Calculated properties

1. bare Al(111), ordered monolayer of the carboxylic acid C8H8O2 (R-COOH → RCOO* + ½ H2, R = benzyl), 4.15 molecules per nm², 2 per cell: r²SCAN+rVV10 on rev-vdW-DF2 geometries (remark: not checked against measurements; a thicker slab binds a little more weakly) energy change per molecule on reaction of the gas with the uncoated surface (negative if energy is released) -2.18 eV
2. unmodified ruthenium (0001), ordered monolayer of the sulfonic acid C10H5F17O3S (R-SO3H → RSO3* + ½ H2, R = 1H,1H,2H,2H-perfluorodecyl), 3.17 molecules per square nanometre, with 2 in the computational cell: r²SCAN+rVV10 on rev-vdW-DF2 geometries (remark: not checked against measurements) energy change per molecule on reaction of the gas with the uncoated surface (negative if energy is released) -2.96 eV, work function of the bare surface 5.18 eV
3. unmodified titanium (0001), ordered monolayer of the thiol C10H5F17S (R-SH → RS* + ½ H2, R = 1H,1H,2H,2H-perfluorodecyl), 2.69 molecules per square nanometre, with 1 in the computational cell: BEEF-vdW on rev-vdW-DF2 geometries (remark: not checked against measurements; r2SCAN+rVV10's magnetism here may be an artefact; without spin, though the layer may be magnetic) energy change per molecule on reaction of the gas with the uncoated surface (negative if energy is released) -3.44 eV
4. clean rutile TiO<sub>2</sub>(110) slab, ordered monolayer of the carboxylic acid C7H5F9O2 (R-COOH → RCOO* + H*, R = 1H,1H,2H,2H-perfluorohexyl, H* on a surface anion), 2.61 molecules per square nanometre, with 1 in the computational cell: r²SCAN+rVV10 on rev-vdW-DF2 geometries (remark: not checked against measurements; sensitive to the slab's thickness) energy change per molecule on reaction of the gas with the uncoated surface (negative if energy is released) -2.54 eV
5. clean RuAl(110), ordered monolayer of the phosphonic acid C2H7O3P (R-PO(OH)2 → RPO3H* + ½ H2, R = ethyl), 3.99 molecules per square nanometre, with 1 in the computational cell: optB88-vdW on rev-vdW-DF2 geometries (remark: not checked against measurements; r2SCAN+rVV10's magnetism here may be an artefact) energy change per molecule on reaction of the gas with the uncoated surface (negative if energy is released) -2.28 eV
6. bare AlN(10-10), ordered monolayer of the carboxylic acid C5H10O2 (R-COOH → RCOO* + H*, R = butyl, H* on a surface anion), 3.24 molecules per nm², 1 per cell: rev-vdW-DF2 (remark: not checked against measurements) energy change per molecule on reaction of the gas with the uncoated surface (negative if energy is released) -4.81 eV, energy change per unit area on reaction of the gas with the uncoated surface (negative if energy is released) -15.6 eV/nm²
7. clean GaN(10-10), ordered monolayer of the phosphonic acid C6H6F9O3P (R-PO(OH)2 → RPO3H* + H*, R = 1H,1H,2H,2H-perfluorohexyl, H* on a surface anion), 2.43 molecules per square nanometre, with 2 in the computational cell: BEEF-vdW on rev-vdW-DF2 geometries (remark: not checked against measurements; protons moved, so the layer isn't quite the equation's product) energy change per molecule on reaction of the gas with the uncoated surface (negative if energy is released) -5.18 eV
8. unmodified rhodium (111), ordered monolayer of the carboxylic acid C7H6O2 (R-COOH → RCOO* + ½ H2, R = phenyl), 3.22 molecules per square nanometre, with 1 in the computational cell: BEEF-vdW on rev-vdW-DF2 geometries (remark: not checked against measurements) energy change per molecule on reaction of the gas with the uncoated surface (negative if energy is released) -0.78 eV, work function of the bare surface 5.37 eV